First-principles data

At the r2SCAN+rVV10 level, charge-compensated Al/Sc co-doped polar orthorhombic HfO$_{2}$ (Pca2_1) with Al on 6.25% and Sc on 6.25% of cation sites and vacancies on 3.12% of O sites (zero pressure, one Hf$_{28}$Al$_{2}$Sc$_{2}$O$_{62}$ SQS) (remark: not checked against measurements) shows a lattice constant a of 5.185 Å, a cell length b of 5.019 Å and a c of 5.040 Å.
At the HSE06 ΔSCF on r2SCAN+rVV10 geometries level, a surface O atom (bonded to 3 Hf, and to Hf of the adsorbate; 1.2 Å below the adsorbate-free surface's top heavy atom) beside the adsorbed product of the step O-H* + Hf(MeCp)2Me(OMe) → O-Hf(MeCp)Me(OMe)* + MeCpH on hydroxylated monoclinic HfO2(-111), with 2.3 terminal OH and 2.3 bridging OH per nm² (coverage 0.76 per nm²) (remark: its lab check passed, but had no case like this; the product may have lower forms) shows a binding energy E$_{b}$ of the oxygen 1s level with respect to the vacuum level of the surface without adsorbates (calibrated to one measured line) of 535.19 eV and an O 1s relative binding energy (substrate line set to zero) of 0.00 eV.
At the HSE06 (partly with r2SCAN force constants) + T-matrix and Boltzmann transport level, magnesium at the aluminum position in alpha-aluminium oxide (R$\bar{3}$c, rhombohedral) (direction-averaged, defect charge -1, carrier-phonon scattering not included) (remark: the same calculation in r2SCAN missed its lab check on dopants that give free carriers; the defect's scattering is probably a little low) shows a defect concentration giving Δκ$_{L}$/κ$_{L}$,0 = −10% at 300 K of 3.4e+20 cm⁻³.
At the r2SCAN with half a core hole level, an O atom (neighbours In at 2.10 Å (which has 5 O), In at 2.12 Å (5 O), In at 2.12 Å (5 O), In at 2.52 Å (6 O); 2.74 Å from the defect) at an O vacancy (charge +2; the missing O was bonded to 3 In and 1 Zn; nearest metals In at 2.3 Å, In at 2.4 Å, In at 2.4 Å, Zn at 2.7 Å and Ga at 3.6 Å) in non-crystalline In–Ga–Zn oxide with [In]:[Ga]:[Zn] = 4:1:1 (remark: such values missed their lab check; a learned potential made the glass; includes a lasting rearrangement of the glass) shows a ΔE$_{onset}$ (O K-edge XAS, relative to the same atom without the defect) of -0.36 eV and a shift in the center of gravity of the O K-edge absorption relative to the same atom without the defect of -0.05 eV.
At the rev-vdW-DF2 level, NH$_{3}$/Ru(10$\bar{1}$5) (surface cell area 1.35 nm²) shows a work function of the adsorbate-covered surface at 5.9 per nm² of 2.13 eV and a Δq$_{Bader}$ per adsorbate (mean, negative for electron gain) at 5.9 nm⁻² of 0.00 e.
According to r2SCAN-D4//PBE0-D3(BJ), the gas-phase reaction Zr(NMe2)(OH)3 → Zr(NMe2)(OH)2 + OH (remark: not checked against measurements) has a bond dissociation enthalpy at 298 K of 501.8 kJ/mol.
According to RPBE on rescaled r2SCAN geometries, a freestanding (10$\bar{1}$0) thin film (t = 0.76 nm) of tungsten monocarbide (P$\bar{6}$m2, hexagonal) (asymmetric slab of 6 atomic layers, C-terminated top surface) (remark: a lower magnetic state may have been missed; functionals differ widely on its moments) has a maximum atomic magnetic moment of 0.00 μB.
According to ωB97M-V//r2SCAN+rVV10, β-phase Si$_{3}$N$_{4}$(0001) with 6.0 NH$_{2}$ and 6.0 NH per square nanometre and Br$_{2}$ adsorbed on it (molecular adsorbate, areal density 0.67 nm⁻²) (remark: not checked against measurements) has an adsorption energy E$_{ads}$ (negative = exothermic) of -0.52 eV.
According to r2SCAN+rVV10, non-polar orthorhombic (Pbcn) Hf0.5Zr0.5O2 with Ce on 6.25% of the cation sites (clamped to the polar phase's (001) plane at -1% biaxial strain, in its own lowest orientation, one quasi-random Hf15Zr15Ce2O64 cell) has an average Bader charge of Ce of 2.44 e, an average Bader charge of Hf of 2.74 e, an average Bader charge of Zr of 2.70 e and an average Bader charge of O of -1.35 e.
According to r²SCAN, an In atom (bonded to 5 O; 3.84 Å from the defect) at an O vacancy holding one H (charge +1; as H on metal; the missing O was bonded to 3 In and 1 Zn; nearest metals In at 1.9 Å, Zn at 2.0 Å, In at 2.5 Å, In at 3.1 Å and Zn at 3.5 Å) in non-crystalline In–Ga–Zn oxide with [In]:[Ga]:[Zn] = 4:2:3 (remark: not checked against measurements; a learned potential made the glass; without the cell's charged background, about 0.2 eV higher per unit of positive charge; with the core hole its sign may differ) has an initial-state indium 1s core-electron binding energy minus its mean value in the film without defects of 0.35 eV and a change in the atom's initial-state In 1s binding energy on introducing the defect of 0.11 eV.
At the r2SCAN+rVV10//rev-vdW-DF2 level, the reaction Ru(Cp)* + H* → Ru* + CpH* on Al-terminated RuAl(100) (remark: this method puts whole depositions too far uphill) shows a ΔE$_{rxn}$ (species adsorbed separately) of 1.66 eV.
At the HSE06 on r2SCAN geometries level, an O atom (bonded to 2 In, 1 Ga and 1 Zn at 1.90 to 2.47 Å) in non-crystalline In–Ga–Zn oxide with [In]:[Ga]:[Zn] = 1:2:1 (melt-quench model no. 3, without defects) (remark: such values missed their lab check; a learned potential made the glass) shows a ¹⁷O quadrupolar coupling constant C_Q of 2.48 MHz.
At the HSE06 at r2SCAN's lattice level, fluorine at the carbon position in 4H-carborundum (P6$_{3}$mc, hexagonal) (4H polytype, charge -1, Cs symmetry, atom: the defect's F, with 1 Si as neighbours) shows a largest wavenumber from the one-atom partial Hessian (rest of the lattice frozen) of 603 cm^-1.
At the r2SCAN+rVV10 level, layered hexagonal (held flat) Al0.67Sc0.33N with Ca on 18.8% of the cation sites and compensating vacancies on 6.25% of the N sites (stress-free, one quasi-random Al23Sc16Ca9N45 cell) shows an effective coordination number of Al of 4.0, an average bond length l$_{av}$ of Al of 1.956 Å, an effective coordination number of Sc of 4.5, an average bond length l$_{av}$ of Sc of 2.122 Å, an effective coordination number of Ca of 4.2 and an average bond length l$_{av}$ of Ca of 2.312 Å.
According to r²SCAN, an O atom (bonded to 3 In and 1 Ga; 2.60 Å from the defect) at an O vacancy holding two H (charge +2; as one H on metal and a hydroxyl; the missing O was bonded to 3 In and 1 Ga; nearest metals In at 2.1 Å, Ga at 2.1 Å, In at 2.4 Å, In at 2.6 Å and In at 3.3 Å) in amorphous In-Ga mixed oxide with a molar In-to-Ga ratio of 2:1 (remark: such values missed their lab check; a learned potential made the glass) has a ¹⁷O quadrupolar coupling constant C_Q of -3.13 MHz and an EFG asymmetry parameter η of 0.64.
According to HSE06, a Si dangling bond (backed by three N) with added S near the interface of SiO2 on Si3N4 (2.0 Å deep in a-Si$_{3}$N$_{4}$, measured from interface 1) (remark: one site in one model; a lower structure may be missing; this method missed its lab check) has a thermodynamic transition level ε(0/-1) relative to the valence band maximum of amorphous Si$_{3}$N$_{4}$ of 1.49 eV.
According to optB86b-vdW on r2SCAN geometries, an interstitial platinum atom in titanium mononitride (Fm$\bar{3}$m, cubic) (remark: not checked against measurements; it pushes an atom of N off its site) has an E$_{sol}$(Pt) vs. bulk Pt of 10.81 eV.
According to scalar-relativistic PBE0, an isolated pair of neutral Br and Tl atoms (lowest electronic state found, relative to the separate atoms) (remark: not checked against measurements) has an E$_{int}$ at R = 0.35 Å of 9696.1 eV, an E$_{int}$ at R = 0.4 Å of 6699.0 eV, an E$_{int}$ at R = 0.45 Å of 4726.3 eV, an E$_{int}$ at R = 0.5 Å of 3364.5 eV, an E$_{int}$ at R = 0.6 Å of 1806.8 eV and an E$_{int}$ at R = 0.7 Å of 1051.5 eV.
At the rev-vdW-DF2 level, B in place of one Mo atom 2.5 Å below the Mo(111) surface (remark: this method missed its lab check on pure metals) shows an energy change on replacing one molybdenum atom with boron drawn from gaseous BH$_{3}$ less 3/2 H$_{2}$, the removed atom going to solid molybdenum of -0.06 eV and a segregation energy relative to the equivalent site 5.2 Å below the surface (negative if this site is favored) of -1.16 eV.
At the r2SCAN-D4//ωB97X-D3(BJ) level, the gas-phase dissociative electron attachment e⁻ + BMe(PH3) → B(PH3) + CH3⁻ (remark: not checked against measurements; a ground state's spin is unsure) shows a 0 K thermochemical limit for the reaction of 3.94 eV.
At the LAK on r2SCAN geometries level, a Ga atom (bonded to 5 O; to 6 O without the defect; 3.74 Å from the defect) at interstitial H (charge -1; as H on metal; nearest metals Zn at 1.7 Å, Zn at 1.8 Å, In at 2.2 Å, Zn at 2.5 Å and In at 3.2 Å) in non-crystalline InGaZnO$_{4}$ (remark: such values missed their lab check; a learned potential made the glass; usually not the lowest form at this charge) shows a gallium-71 quadrupolar coupling C_Q of 15.9 MHz.
At the RPBE + a Boltzmann size-effect model level, hcp zinc metal (P6$_{3}$/mmc, hexagonal) (no grain boundaries, completely diffuse surface scattering, orientation average) (remark: not checked against measurements) shows a 295 K resistivity of a square nanowire, 5 nm × 5 nm cross-section of 27.3 μΩ cm, a 295 K resistivity of a square nanowire, 10 nm × 10 nm cross-section of 17.6 μΩ cm, a 295 K resistivity of a square nanowire, 20 nm × 20 nm cross-section of 12.7 μΩ cm and a 295 K resistivity of a square nanowire, 50 nm × 50 nm cross-section of 9.83 μΩ cm.
According to a collision-limit estimate on ωB97M-V//PBE0-D3(BJ), the gas-phase reaction W(NtBu)2(NMe2)2 → W(NtBu)2(NMe2) + NMe2 (remark: not checked against measurements) has an upper bound on log10(k∞/s⁻¹) at 200 °C of -17.7, an upper bound on log10(k∞/s⁻¹) at 300 °C of -11.1 and an upper bound on log10(k∞/s⁻¹) at 400 °C of -6.4.
According to rev-vdW-DF2, the Nb(N(CH$_{3}$)$_{2}$)3 surface species on the Si-terminated (10$\bar{1}$2) face of NbSi$_{2}$ (remark: this method missed its lab check) has a formation energy ΔE$_{f}$ with respect to solid niobium and gaseous CH$_{4}$, NH$_{3}$ and H$_{2}$ of 2.42 eV.
According to PBE0-D3(BJ)/SMD//B3LYP-D4, the aqueous cleavage of the Si-Si bond of Si(SiH3)(OH)2-SiH3 (a cluster model of silicon) by HF2⁻ (3 further explicit waters, etchant at 1 mol/L, associative path) (remark: this method missed its lab check; the change with temperature is unreliable) has a log10 of the per-bond transition state theory rate in s⁻¹ at 80 °C in 1 M etchant of 3.5.
According to rev-vdW-DF2//r2SCAN+rVV10, the reaction 1/2 H2(g) → H(surface) on initially clean Ni(100) after adsorption of 1.0 H atoms per nm² (0.96 nm² surface cell) (remark: r2SCAN+rVV10 missed its lab check) has an integral reaction energy at this coverage, averaged from zero coverage of -0.49 eV.
According to PBE0-D3(BJ)/SMD//B3LYP-D4 with 12 explicit outer waters, the aqueous-phase deprotonation reaction [Mn(C$_{3}$H$_{4}$N$_{2}$)(H$_{2}$O)$_{5}$]²⁺ → [Mn(C$_{3}$H$_{4}$N$_{2}$)(OH)(H$_{2}$O)$_{4}$]⁺ + H⁺ (ligand, in any protonation state: pyrazole) (remark: the same calculation in ωB97M-V/SMD missed its lab check; the method's mean absolute error on like measurements is 2.2 log units) has a dissociation constant (pKa, 25 °C) of 7.9.
At the transition-state theory on HSE06-D3(BJ)//r2SCAN+rVV10 level, the reaction O-Hf(C5H5)2Cl* + H2O → O-Hf(C5H5)2(OH)* + HCl (co-reactant's ligand exchange; following O-H* + HfCp2Cl2 → O-Hf(C5H5)2Cl* + HCl; the grafted Hf is bonded to one O of the surface) on α-cristobalite SiO2(101) with 4.9 single silanols per nm² (1.63 nm² cell) (remark: r2SCAN+rVV10 missed its lab check on barriers; a higher saddle may lie on the way; the products lie above the transition state) shows a common logarithm of the rate constant in s⁻¹ for the adsorbed reactant to cross the barrier at 300 °C of 3.4 and a common logarithm of the rate constant in s⁻¹ for the adsorbed reactant to cross the barrier at 400 °C of 4.8.
According to optB88-vdW//rev-vdW-DF2, CH$_{3}$C(CH$_{2}$)NC(CH$_{3}$)N(ads) on Cu(111) (remark: the same calculation in rev-vdW-DF2 missed its lab check) has a formation energy (gas-phase references: CH$_{4}$, NH$_{3}$, H$_{2}$) of 5.67 eV.
At the ωB97M(2) with measured sublimation enthalpies and rev-vdW-DF2's formation energy of the solid level, the reaction 2 Ru(chd)(CO)3(g) + 3/2 Si2H6(g) → Ru2Si3(s) + 2 C6H6(g) + 6 CO(g) + 13/2 H2(g) (chd: 1,3-cyclohexadiene) (remark: the same calculation in ωB97M-V missed its lab check) shows an enthalpy of reaction at 298 K of 0.14 eV.
At the PBEsol level, tungsten interstitial migration in gallium(III) nitride (path: the lowest for long-range travel within one plane, charge +2) (remark: not checked against measurements) shows a migration barrier of 0.94 eV.
According to ωB97M-V//ωB97X-D3(BJ), gaseous InCl2Br (name: bromodichloroindium) (remark: not checked against measurements) has an IP_vert of 11.12 eV, an adiabatic ionization potential of 10.59 eV, an EA_vert of 1.12 eV, an EA (adiabatic) of 2.43 eV and a vertical electron detachment energy of the anion of 3.44 eV.